First-principles data

According to r²SCAN+rVV10, polar orthorhombic (Pca21) Hf0.5Zr0.5O2 with La on 6.25% of the cation sites and Cl on 3.12% of the anion sites (stress-free, one quasi-random Hf15Zr15La2O62Cl2 cell, lowest unconstrained path found for polarization reversal in 32 formula units) has a volume per cation at the transition state of 34.54 Å3 and a calculated band gap (at the transition state) of 4.06 eV.